Q: What does r2SCAN meta-GGA give for ZrTa (P4/nmm)?
A: The electron occupation of the 4d subshell per zirconium atom is 3.1, the occupied Zr 4d band center relative to the Fermi level is -1.40 eV, the electron occupation of the 5d subshell per tantalum atom is 4.0 and the occupied Ta 5d band center relative to the Fermi level is -1.69 eV.

Q: What does r2SCAN meta-GGA give for LiSH (Pmc21)?
A: The m_e* (DOS) is 0.56 mₑ, the conduction band effective density of states N_c at 300 K is 1e+19 cm^-3, the energy difference between the first and second conduction bands is 0.24 eV, the effective mass of a hole (m*_h) is 1.1 mₑ, the density-of-states mass m_d* for holes is 1.3 mₑ and the valence band effective density of states N_v at 300 K is 3.7e+19 cm^-3.

Q: What does r2SCAN+rVV10 give for CsSiTe3 (Cc)?
A: The compression modulus is 14 GPa.

Task: estimate the r2SCAN meta-GGA result for SnNb6Te (Pm-3).
Answer: formation enthalpy -0.28 eV atom⁻¹

Q: What does r2SCAN meta-GGA give for SnAu3Pd4 (I4/mmm)?
A: The C11 is 210 GPa, the C12 is 119 GPa, the C13 is 155 GPa, the C33 is 183 GPa, the C44 is 69.1 GPa and the C66 is 28.4 GPa.

Q: What does r2SCAN meta-GGA give for Al5Cu5La2 (Pmmm)?
A: The Re ε_r at 633 nm wavelength is -1.8 and the imaginary part of the relative permittivity at 633 nm is 24.

Q: What does r2SCAN meta-GGA give for Pt5Te4 (P21/c)?
A: The rigidity modulus is 40.8 GPa, the elastic modulus (E) is 110 GPa, the negative ratio of transverse to axial strain is 0.35, the volumetric mass density is 12.5 g/cm³, the modulus of hydrostatic compression is 124 GPa and the universal anisotropy index A^U is 1.1.

Task: estimate the r2SCAN+rVV10 shifted to the HSE06 gap result for C11H12F2O4 (C2).
Answer: refractive index n along [010] at λ = 589 nm 1.65, n at 589 nm along the indicatrix axis 22° from the crystallographic c axis 1.66 and refractive index at 589 nm in a direction 13° from the a axis 1.72

Q: What does r2SCAN meta-GGA give for Ga2Rh4ScY (P4/mmm)?
A: The zz component of the Y electric-field-gradient tensor in its principal axis system is 0.94 ×10²¹ V/m², the EFG asymmetry (Y) is 0.00, the zz component of the Sc electric-field-gradient tensor in its principal axis system is -0.15 ×10²¹ V/m², the EFG asymmetry (Sc) is 0.00, the unsigned quadrupole coupling constant (QCC) of Sc is 0.793 MHz and the maximum scandium nuclear quadrupole resonance (NQR) frequency is 0.170 MHz.

Q: What does r2SCAN+rVV10 give for C15H13F2NO4 (P-1)?
A: The shortest C–H bond length is 1.08 Å, the shortest C–O bond length is 1.21 Å, the shortest C–N bond length is 1.30 Å, the C–C nearest-neighbor distance is 1.36 Å and the shortest C–F bond length is 1.37 Å.

Task: estimate the r2SCAN meta-GGA result for Ga2Mo2C (P63/mmc).
Answer: average interband contribution to Im(ε) in the 800–2500 nm range 18

Q: What does r2SCAN+rVV10 give for BiCdSb (P1)?
A: The rigidity modulus is 10.6 GPa, the elastic modulus (E) is 29.3 GPa, the negative ratio of transverse to axial strain is 0.39, the volumetric mass density is 8.49 g/cm³, the modulus of hydrostatic compression is 41.0 GPa and the universal anisotropy index A^U is 7.1.

Q: What does r2SCAN meta-GGA give for Sr2Cu2SbAs (P-6m2)?
A: The electron occupation of the 3d subshell per copper atom is 9.8, the occupied Cu 3d band center relative to the Fermi level is -3.46 eV, the electron occupation of the 5s subshell per antimony atom is 1.7, the occupied Sb 5s band center relative to the Fermi level is -10.11 eV, the electron occupation of the 5p subshell per antimony atom is 4.7 and the occupied Sb 5p band center relative to the Fermi level is -3.08 eV.

Q: What does r2SCAN meta-GGA give for MnMoV2B4 (Pmm2)?
A: The electron occupation of the 2p subshell per boron atom is 2.6 and the occupied B 2p band center relative to the Fermi level is -4.92 eV.

Task: estimate the r2SCAN shifted to the HSE06 gap result for PbNpIrO6 (P-31c).
Answer: calculated absorption onset energy minus bandgap 0.07 eV, photon energy hν at the 10 per micron onset of direct absorption 2.00 eV, absorption coefficient at 589 nm from direct transitions 16 per μm and ideal solar cell efficiency η (thickness L = 0.5 μm, direct absorption) 29.3 %

Q: What does r2SCAN meta-GGA give for Ta2Ir2SnGe (Pm)?
A: The mean atoms-in-molecules (AIM) basin volume for Ta is 14.8 Å3, the mean atoms-in-molecules (AIM) basin volume for Ir is 23.6 Å3, the mean atoms-in-molecules (AIM) basin volume for Sn is 19.1 Å3 and the mean atoms-in-molecules (AIM) basin volume for Ge is 16.9 Å3.

Task: estimate the r2SCAN meta-GGA result for MgB2O7H6 (P42/n).
Answer: compression modulus 57 GPa

Task: estimate the r2SCAN meta-GGA result for BaSbO3 (C2/m).
Answer: cell volume per atom 15.3 Å3/atom

Task: estimate the r2SCAN meta-GGA result for PrLaK2O4 (P2/m) (remark: 4f levels left out).
Answer: energy above the convex hull 0.0 meV/atom and volumetric mass density 4.77 g/cm³

Q: What does r2SCAN meta-GGA give for Ga4Au3Ba (P4/mmm)?
A: The ε_2 at 0.5 eV excluding the intraband (Drude) term is 50, the ε_2 at 0.75 eV excluding the intraband (Drude) term is 34, the ε_2 at 1 eV excluding the intraband (Drude) term is 34, the ε_2 at 1.25 eV excluding the intraband (Drude) term is 41, the ε_2 at 1.5 eV excluding the intraband (Drude) term is 30 and the ε_2 at 2 eV excluding the intraband (Drude) term is 20.

Q: What does r2SCAN meta-GGA give for OsCaRa2O6 (Fm-3m)?
A: The shortest Os–O bond length is 1.93 Å, the shortest Ca–O bond length is 2.30 Å and the shortest Ra–O bond length is 3.00 Å.

Q: What does r2SCAN meta-GGA give for WCa3O6 (C2/m)?
A: The C11 is 235 GPa, the C12 is 52.8 GPa, the C13 is 89.6 GPa, the C22 is 219 GPa, the C23 is 107 GPa and the C33 is 234 GPa.

Q: What does r2SCAN+rVV10 shifted to the HSE06 gap give for CsHg2VCl8 (P-1)?
A: The long-wavelength refractive index is 1.82, the high-frequency dielectric constant is 3.32, the index of refraction at 589 nm is 1.86, the static electronic birefringence is 0.121, the optical birefringence at 589 nm is 0.135 and the constringence is 27.

Q: What does r2SCAN meta-GGA give for HfNiGe (Pnma)?
A: The mean atoms-in-molecules (AIM) basin volume for Hf is 13.8 Å3, the mean atoms-in-molecules (AIM) basin volume for Ni is 13.5 Å3 and the mean atoms-in-molecules (AIM) basin volume for Ge is 18.1 Å3.

Task: estimate the r2SCAN meta-GGA result for ZnPd2MgLa (I-4m2).
Answer: compression modulus 85 GPa

Task: estimate the r2SCAN meta-GGA result for Ba2TmRuO6 (Fm-3m).
Answer: shortest Ru–O bond length 1.96 Å, shortest Tm–O bond length 2.19 Å and shortest Ba–O bond length 2.93 Å

Task: estimate the r2SCAN meta-GGA result for AgBiCr2O8 (P-3m1).
Answer: basal-plane hole effective mass 29 mₑ and hole effective mass along [001] 7.0 mₑ

Q: What does r2SCAN+rVV10 give for C12H12Br2CdN2 (C2/c)?
A: The C44 is 1.3 GPa, the C55 is 11.9 GPa, the C66 is 2.4 GPa, the C15 is 6.0 GPa, the C25 is -1.1 GPa and the C35 is 1.9 GPa.

Q: What does r2SCAN meta-GGA give for Hf3Zr6O (Cmc21)?
A: The zz component of the O electric-field-gradient tensor in its principal axis system is -0.24 ×10²¹ V/m², the EFG asymmetry (O) is 0.17, the unsigned quadrupole coupling constant (QCC) of O is 0.148 MHz and the maximum oxygen nuclear quadrupole resonance (NQR) frequency is 0.044 MHz.

Q: What does r2SCAN meta-GGA give for Ni6Nb5Ta2 (R-3m)?
A: The unscreened free-electron (Drude) plasma energy is 2.78 eV, the lowest principal unscreened plasma frequency is 2.69 eV, the energy of the lowest-lying plasmon is 19.33 eV, the plasmonic figure of merit −ε′/ε″ at 633 nm is 0.12, the solar absorptance of an opaque sample is 35 % and the luminous transmittance T_lum for a 10 nm thin film is 16 %.

Q: What does r2SCAN meta-GGA give for WMo4Al (C2/m)?
A: The formation enthalpy is -0.08 eV atom⁻¹.

Q: What does r2SCAN + spin-orbit coupling give for Y2SrO4 (Fd-3m)?
A: The magnitude of the valence-band spin splitting is 0.00 meV, the spin-splitting coefficient α_VB is 0.00 eV Å, the spin splitting Δ_CB is 0.00 meV and the SOC-induced spin-splitting parameter α (conduction band) is 0.00 eV Å.